DFT results

- Sc2ZrIn, film with its surfaces parallel to the (100) planes, ~13 Å slab cut parallel to {110} of the tetragonal parent structure, with Ti occupying the outermost Sc sites: LDA work function φ 3.93 eV
- IrIn2O6 (Pnnm, #58), (0 0 1)-oriented surface, 13.1-Å-thick slab: HSE06 work function φ 5.22 eV
- ScTiCo2 (P4/mmm, #123), (1 1 0)-oriented surface, 8.4-Å-thick slab: GGA-PBEsol work function φ 4.03 eV
- Ba5Mg4In4 (C2/m, #12), (1 0 1)-oriented surface, 14.1-Å-thick slab: r²SCAN work function φ 2.48 eV
- MnAu2Ga (Fm-3m, #225), (1 1 0)-oriented surface, 6.7-Å-thick slab: WC work function φ 4.66 eV
- γ-ZrH (P42/mmc), (101) surface, 8.1 Å film: r²SCAN work function φ 3.93 eV
- Pt4Pd3 (Immm, #71), (0 1 0)-oriented surface, 3.9-Å-thick slab: r²SCAN work function φ 5.47 eV
- Fe2Zr3Si4, film with its surfaces parallel to the (010) planes, thickness: approx. 8 Å, indexing: ordered cell, substitution: Co for outermost Fe: GGA-PBEsol work function φ 4.45 eV
- ZrAgAl, (001) film, about 11 Å thick (on the ordered crystal's own axes): GAM work function φ 3.80 eV
- GdGa2 (P6/mmm, #191), (11-20)-oriented surface, 6.3-Å-thick slab: GGA-PBEsol work function φ 4.14 eV
- RuRh3 (Pm-3m, #221), (3 1 1)-oriented surface, 9.1-Å-thick slab: GGA-PBEsol work function φ 4.91 eV
- Ru2IrCo4 (R3m, #160), (11-20)-oriented surface, 6.5-Å-thick slab: GGA-PBEsol work function φ 4.63 eV
- NiSe (R-3m, #166), 2D sheet, number of layers: 2: r²SCAN work function φ 4.85 eV
- Ag4Cu (R-3m, #166), (10-11)-oriented surface, 9.8-Å-thick slab: LDA work function φ 4.50 eV
- TiPt4, film with its surfaces parallel to the (001) planes, ~14 Å thick, indexed on the ordered crystal's axes: r²SCAN work function φ 4.85 eV
- Fe2IrRh6 (C2/m, #12), (1 0 0)-oriented surface, 12.4-Å-thick slab: optB88-vdW work function φ 4.95 eV
- Ta2MoS5Se, 2D sheet: HSE06 (remark: doubtful) work function φ 6.10 eV
- NbW2Mo, film with its surfaces parallel to the (010) planes, thickness: approx. 9 Å, indexing: ordered cell, substitution: V for outermost Mo: HSE06 work function φ 4.71 eV
- LaCuIn (P-62m, #189), (10-10)-oriented surface, 6.4-Å-thick slab: r²SCAN work function φ 2.65 eV
- Nb2W8Mo (C2/m, #12), (0 0 1)-oriented surface, 20.5-Å-thick slab: HSE06 work function φ 3.91 eV
- Ba4Sr2Ca3 (C2/m), (010) surface, 4.7 Å film: GGA-PBEsol work function φ 2.41 eV
- NbSn (Cmcm), (001) surface, 17.7 Å film: r2SCAN+D3(BJ) work function φ 3.77 eV
- Zr2PdH2, film with its surfaces parallel to the (100) planes, slab thickness of about 8 Å: r²SCAN work function φ 3.84 eV
- TiPtGe2 (Pmc21, #26), (1 1 0)-oriented surface, 8.9-Å-thick slab: r²SCAN (remark: doubtful: the cells may differ in a second way, such as a distortion that only some of them made, so their differences needn't come from the stated change) work function φ 4.47 eV